Simulation summary

Calculations on AuLa$_{2}$O$_{4}$ (I4/mmm) with r²SCAN yield a heat of formation of -2.7 eV per atom. Calculations on AgAuLa$_{2}$ (P2$_{1}$/m) with r²SCAN yield a La 5d PDOS at E$_{F}$ (states/eV/La atom) of 0.93, a La 4f PDOS at E$_{F}$ (states/eV/La atom) of 0.11, an Ag 4d PDOS at E$_{F}$ (states/eV/Ag atom) of 0.032 and an Au 5d PDOS at E$_{F}$ (states/eV/Au atom) of 0.052. Calculations on Mo$_{2}$S$_{3}$ (P2$_{1}$/m) with r²SCAN yield a spectral reflectance R(λ) at 450 nm of 42 %, a spectral reflectance R(λ) at 550 nm of 40 %, a spectral reflectance R(λ) at 633 nm of 40 % and a spectral reflectance R(λ) at 650 nm of 40 %. With r²SCAN, we obtain for BaIrO$_{3}$ (P6$_{3}$/mmc) an average Ba Bader charge of 1.65 e, an average Ir Bader charge of 1.56 e and an average O Bader charge of -1.07 e. Calculations on K$_{3}$Os$_{2}$P$_{3}$ (P2$_{1}$/m) with r²SCAN yield a wavelength of the dip in reflectivity of 520 nm and a minimum reflectance of the dip of 25 %. With r²SCAN, we obtain for Hf2ZrPd2Cu2As4 (Pm) an average Hf Bader charge of 1.68 e, an average Zr Bader charge of 1.55 e, an average Pd Bader charge of -0.51 e, an average Cu Bader charge of 0.02 e and an average As Bader charge of -0.98 e. Calculations on CaS$_{4}$Sn$_{3}$ (Pm) with r2SCAN+rVV10 shifted to the HSE06 gap yield a calculated excess of the optical onset over the energy gap of 0.18 eV, a direct optical absorption onset E$_{onset}$ at 10 μm⁻¹ of 1.64 eV, a linear absorption coefficient (direct transitions, 589 nm) of 27 per μm and an ideal solar cell efficiency for a 0.5 μm thick absorber with direct absorption only of 21.7 %. With r²SCAN, we obtain for La2TiZnAs2O2 (P-4m2) a ρλ figure of merit along the worst transport axis of 493 ×10⁻¹⁶ Ω m².